Simulation summary

Sn2Te3 (space group #166), P_{Te} center (3-fold site), 1 in 21 / optB88-vdW (remark: doubtful) / density of states within about 0.4 eV of the Fermi level: 0.472 states/eV per atom
Hf3Zr3In (space group P63/m), neutral B interstitial, 28-atom cell / HSE06 / density of states within about 0.4 eV of the Fermi level: 0.637 states/eV per atom
La2InGe2 (space group #127) / N12 / density of states within about 0.4 eV of the Fermi level: 0.536 states/eV per atom
Ba3Mg6Cu2AgIn3 (space group #42) / PBEsol / density of states within about 0.4 eV of the Fermi level: 0.633 states/eV per atom
Hf4Pt3Au (space group #6), Pd_{Au} center, 1 in 4 / r2SCAN / density of states within about 0.4 eV of the Fermi level: 0.597 states/eV per atom
HfWSi (space group #62), Ta_{Hf} center, 1 in 8 / PBEsol / density of states within about 0.4 eV of the Fermi level: 0.433 states/eV per atom
NbWMo2Si8 (space group #139), Va_{Si}⁰ center (next to 4 Mo, 5 Si and 1 W), 24-atom cell / PBEsol / density of states within about 0.4 eV of the Fermi level: 0.409 states/eV per atom
La3In3Ga (space group P-1) / r2SCAN / density of states within about 0.4 eV of the Fermi level: 0.773 states/eV per atom
ordered PtSe1.6Te0.4 (space group #164), Se_{Pt}⁰ center (site 2 of 3), 45-atom cell / GFN1-xTB (tight binding) / density of states within about 0.4 eV of the Fermi level: 0.335 states/eV per atom
Mo2As2P (space group Cm) / HSE06 / density of states within about 0.4 eV of the Fermi level: 0.250 states/eV per atom / energy of mixing from Mo2P3 and Mo2As3 in the C2/m structure: 5.872 meV/atom
PdBiS (space group #198), Br_{S} center, 1 in 8 / r2SCAN+SOC / density of states within about 0.4 eV of the Fermi level: 0.364 states/eV per atom
CaMnFeSi2 (space group I-4m2), Al substituting for Fe, 1 in 5 / HISS / density of states within about 0.4 eV of the Fermi level: 0.312 states/eV per atom / spin polarisation near the Fermi level: -10.22 % / net spin moment of the cell: 29.5 μB / largest spin moment on one atom: 3.929 μB